With HSE06@PBE, we obtain for monoclinic GaAl3P4 (No. 8) a calculated electronic band gap of 2.29 eV.